Calculations on AlInMgO4 (space group P4_122, no. 91) with r2SCAN yield a ΔHf of -2.64 eV/atom.
With r2SCAN+rVV10, we obtain for Zn3Ag2SiAs4 (space group Pmma, no. 51) a ΔHf of -0.12 eV/atom.
Calculations on GeSi2N4 (space group P-3) with r2SCAN yield a ΔHf of -0.90 eV/atom.
With PBEsol, we obtain for TaCr2AlC2 (space group P63/mmc) a ΔHf of -0.32 eV/atom.
With r2SCAN, we obtain for HfSi6 (space group Cmcm, no. 63) a ΔHf of 0.25 eV/atom.
Calculations on V3BiO6 (space group Pna2_1, no. 33) with r2SCAN+U+rVV10 yield a ΔHf of -2.18 eV/atom.
Calculations on Sn3VO5 (space group Pmmn) with r2SCAN+U+rVV10 yield a ΔHf of -1.80 eV/atom.
Calculations on NbAgO4 (space group P2/c, no. 13) with r2SCAN yield a ΔHf of -1.62 eV/atom.
With r2SCAN, we obtain for Sn2AuNb (space group R-3m, no. 166) a ΔHf of 0.12 eV/atom.
Calculations on DyMnCo4 (space group P63mc) with r2SCAN yield a ΔHf of -0.14 eV/atom.
Calculations on CrSi3 (space group Pmma, no. 51) with r2SCAN yield a ΔHf of -0.10 eV/atom.
With r2SCAN, we obtain for IrThRb2O6 (space group R3, no. 146) a ΔHf of -2.01 eV/atom.
With HSE06, we obtain for MoMn3O6 (space group R3, no. 146) a ΔHf of -1.94 eV/atom.
Calculations on FeLiP2O7 (space group P1, no. 1) with r2SCAN+U yield a ΔHf of -2.20 eV/atom.
Calculations on Sn2O (space group P-1, no. 2) with r2SCAN+rVV10 yield a ΔHf of -0.93 eV/atom.
With r2SCAN, we obtain for Cu4I3Br (space group Cm, no. 8) a ΔHf of -0.25 eV/atom.